First-principles data

crystal & case & method & remark & average ICOHP between added S and its bonded Al neighbors (3 in all, at least one more than 0.6 Å above it) [eV] & bond order (ICOBI) averaged over the bonds from added S to its Al neighbours (3 bonded, one or more over 0.6 Å higher than the S) \\
\hline
initially clean a-Al$_{2}$O$_{3}$ with substitutional S_O at an areal density of 9.9 nm⁻² & 1.11 nm² cell & r²SCAN+rVV10 & a rebuilt layer, which a real surface needn't reach; from a provisional projection; one patch of a glass that a learned potential made; the slab may be too thin & -4.75 & 0.63 \\